Calculated properties

When an Al atom occupying a Ge lattice site complexed with a Ga atom occupying a Ge lattice site (Al_{Ge}–Ga_{Ge}) in argutite (GeO2) (charge 0, spin 1, about Cs symmetry, nucleus: O with 2 Ge at 1.86 to 1.88 Å and 1 Al at 1.87 Å, 2.62 Å from the atom with the most spin, mean of 2 alike) is calculated with HSE06, the principal component of A(¹⁷O) with the smallest absolute value is 0.63 MHz, the oxygen-17 hyperfine interaction tensor eigenvalue with the middle absolute value is 0.70 MHz, the oxygen-17 hyperfine interaction tensor eigenvalue farthest from zero is -7.40 MHz and the core spin-polarisation contribution to A_iso(¹⁷O) is 2.12 MHz. We ran HISS on a regular Si-O bond near the interface of HfSiO4 on Si(001) (0.1 Å into the Si from interface 1, the upper (001) face of Si against HfSiO4, total charge 0, reaction: Si-O + HF → Si-F + H-O) (remark: one path at one site in one model; an end point may not be fully relaxed; more than one step, with one saddle converged; not checked against measurements) and found that its transition-state energy, ETS, with the bare neutral site and HF in the gas phase as the energy zero is 1.49 eV. When the reaction CH3C(C)CH* → CH3CCH* + C* on Al/Ru-terminated RuAl(110) is calculated with rev-vdW-DF2, the length of the breaking C-C bond at the TS is 2.00 Å, the ν_imag of the transition state (magnitude, slab frozen) is 350 cm⁻¹, the q_ads(TS), net Bader charge is -1.61 e and the ΔZPE‡ (forward) is -0.07 eV. We ran r²SCAN+rVV10 on r²SCAN geometries on one Sn interstitial in carbon-doped oxide (SiCOH) with a methyl-to-Si ratio of 1/3 (total charge +1, EF halfway between the band edges, sample mean over cells with the metal at each cell's lowest-energy site) (remark: not checked against measurements; the glass is a bond-switching model) and found that its dissolution energy relative to bulk Sn is 2.34 eV and its solution energy referenced to the isolated Sn atom is -1.05 eV. When B on Si's site next to Cl on C's site in 4H-SiC (space group P63mc) (4H polytype, charge +1, spin 1/2, on the hexagonal site of C and the quasi-cubic site of Si, about C1 symmetry, nucleus: Si with 4 C at 1.87 to 1.90 Å, 3.14 Å from the atom with the most spin) is calculated with PBEsol on HSE06 geometries, the site spin magnetisation (Voronoi-cell integration) is 0.015 electrons. We ran RPBE//r²SCAN+rVV10 on the reaction O-H* + O-Al(OiPr)2* → (O)2Al(OiPr)* + iPrOH (later ligand exchange; following O-H* + Al(OiPr)3 → O-Al(OiPr)2* + iPrOH; the grafted Al is bonded to one O and one OH of the surface) on a-SiO2 (4.1 OH/nm²) (cell area 1.45 nm²) (remark: r2SCAN+rVV10 missed its lab check on barriers; one patch of a glass that a learned potential made) and found that its barrier height ΔE‡ is 0.09 eV, its Ea,rev (from adsorbed products) is 0.28 eV and its overall barrier Eb (biggest climb from any state to a downstream state, up to and including desorption) is 1.29 eV. We ran r2SCAN on an O atom (bonded to 3 In; 3.22 Å from the defect) at an O vacancy holding two H (charge +2; as one H on metal and a hydroxyl; the missing O was bonded to 2 In and 1 Zn; nearest metals Zn at 1.8 Å, In at 2.2 Å, In at 2.5 Å, In at 3.4 Å and In at 3.4 Å) in amorphous oxide of In and Zn in the atomic ratio 5:1 (remark: not checked against measurements; a learned potential made the glass; without the cell's charged background, about 0.2 eV higher per unit of positive charge; with the core hole its sign may differ) and found that its initial-state ΔBE(O 1s) vs. the O mean in the defect-free film is 0.07 eV and its O 1s BE shift (initial state only, same atom, defective minus pristine) is 0.03 eV. When gaseous MnCp(CO)2(PH3)⁺ (doublet, cation of: dicarbonyl(cyclopentadienyl)(phosphine)manganese) is calculated with ωB97X-D3(BJ), the Hirshfeld spin population on each CO ligand is 0.01 and the Hirshfeld spin population on the PH₃ ligand is 0.04. When a Ru atom occupying a Cd lattice site (Ru_{Cd}) in CdTe (net magnetization 3 μB (q = +1), 4 μB (q = 0), metastable geometry for q = +1) is calculated with r2SCAN (remark: a lower electronic state was found; such values missed their lab check), the effective vibrational energy ħΩ of the charge +1 state along the +1/0 configuration coordinate is 6 meV, the E_rel (q = 0, from the q = +1 geometry) is 0.23 eV, the Huang–Rhys factor on the q = 0 potential energy surface, starting from the q = +1 structure is 28, the effective vibrational energy ħΩ of the charge 0 state along the +1/0 configuration coordinate is 7 meV and the emission FWHM at 0 K for electron capture in charge state +1 is 0.12 eV. We ran RPBE on Y at the Σ7 (321)[-111] symmetric tilt grain boundary in bcc Mo (one solute atom per 0.93 nm²) (remark: only its sign in r2SCAN was checked against measurements) and found that its Rice-Wang change in work of separation per solute atom, solute at its most stable site on either fracture surface (negative if embrittling) is -1.14 eV. We ran DD-r²SCAN on a N-on-O antisite defect complexed with interstitial H (N_{O}–H_{i}) in sinoite (Si2N2O) (ground-state configuration in each charge state) (remark: the supercell may bias an open shell's anisotropy; not checked against measurements) and found that its minimum principal component of the elastic dipole tensor, charge state +1, Fermi level at the valence band maximum (positive for expansion) is -1.6 eV, its intermediate principal value of the elastic dipole tensor (positive = expansive) for charge state +1, Fermi level at the VBM is -1.2 eV and its P_max(q = +1, EF = E_VBM), largest eigenvalue of the elastic dipole tensor (positive = expansion) is 0.3 eV. We ran rev-vdW-DF2 on the WSi2(112) surface reaction W(CH3)6* → W(CH2)(CH3)5* + H* (tetragonal structure, Si-terminated slab, 14.5 at./nm² of preadsorbed Si) (supercell area of 1.24 nm²) (remark: the search may have missed a lower arrangement of the layer; a lower path, on which other bonds change too, may exist; the barrier may be too low, as DFT didn't follow the whole path) and found that its TS C···H distance (bond cleavage) is 2.12 Å, its ν_imag of the transition state (magnitude, slab frozen) is 136 cm⁻¹, its q_ads(TS), net Bader charge is -0.67 e and its ΔZPE‡ (forward) is -0.18 eV. When Ba-substituted polar orthorhombic Hf0.5Zr0.5O2 with Ba on 3.12% of cation sites and 1.56% of the O sites vacant to compensate it (ε = 0% (biaxial), (111) film, Zr16Hf15BaO63 SQS supercell, uniform P reversal, oxygen moving across the cation planes via a Pbcm structure) is calculated with r²SCAN+rVV10, the anion switching displacement relative to the cations (mean) is 0.671 Å and the effective charge of an anion over its travel is -2.04 e. When Al-terminated NiAl(100) with one Al atom in the surface plane replaced by Ag is calculated with rev-vdW-DF2 (remark: this method missed its lab check on pure metals), the solute segregation energy (zero at the corresponding site 5.7 Å deep, negative where this site is more stable) is -1.58 eV. We ran rev-vdW-DF2 on the band of the Al-O stretch of OH bonded to Al and In (mixed with the Al-O stretch of OH bonded to Al and Zn; one mode per cell) at the reacting site after the step O-AlCl2* + H2O → O-AlCl(OH)* + HCl (earlier: AlCl3 monomer binds at O-H and loses Cl as HCl) on amorphous InGaZnO4 with 6.9 OH per nm² (1.2 nm² cell) (remark: one small patch, and a learned potential made the glass; the product may have lower forms) and found that its mean internuclear distance r of the bonds taking part in the stretch is 1.815 Å. When CaTiO3 (perovskite, 8 f.u. cell, 4 Ba in place of Ca, 4 Hf in place of Ti) (one SQS supercell relaxed to zero stress, P1 symmetry) is calculated with r²SCAN+rVV10 (remark: not checked against measurements), the mean distance between calcium and its coordinating neighbours is 2.540 Å, the d_min of Ca bonds is 2.361 Å, the CN_eff(Ca) is 7.6, the maximum atomic displacement of Ca relative to its ideal position is 0.57 Å, the mean distance between barium and its coordinating neighbours is 2.810 Å and the d_min of Ba bonds is 2.622 Å.